Computed values

compound	system	method	remark	lg(A/s⁻¹) for the forward reaction of the adsorbed reactant, T = 250 °C	decadic logarithm of the rate coefficient in s⁻¹ for reaction out of the adsorbed state at 250 °C
a-Ta2O5 (4.7 OH/nm²)	reaction SiMe3(NMe2) → SiMe3* + NMe2* (SiMe3(NMe2) = (dimethylamino)trimethylsilane), 1.27 nm² cell, gas at 10 Pa	transition-state theory on r2SCAN+rVV10	this method missed its lab check on sticking probabilities; one patch of a glass that a learned potential made; the slab has a lower form; with estimated vibrations	12.8	4.3